First-principles data

crystal, system, theory, remark, mean initial-state O 1s binding-energy shift (relative to the same atoms without the defect) [eV]
amorphous gallium zinc oxide with an atomic Ga:Zn ratio of 1:1, "12 O atoms (those within 4 Å of the defect) at interstitial H (charge -1; as H on metal; nearest metals Zn at 1.6 Å, Zn at 1.7 Å, Ga at 2.8 Å, Ga at 3.3 Å and Zn at 3.4 Å)", DFT-r2SCAN, "not checked against measurements; a learned potential made the glass; usually not the lowest form at this charge; includes a lasting rearrangement of the glass; without the cell's charged background, about 0.2 eV higher per unit of positive charge", -0.20
amorphous 10:1:1 indium-gallium-zinc oxide, "11 non-hydroxyl O atoms (those within 4 Å of the defect) at interstitial H (charge +1; as a hydroxyl; nearest metals In at 2.8 Å, In at 2.9 Å, In at 2.9 Å, In at 3.0 Å and In at 3.0 Å)", DFT-r2SCAN, "not checked against measurements; a learned potential made the glass; includes a lasting rearrangement of the glass; without the cell's charged background, about 0.2 eV higher per unit of positive charge", -0.12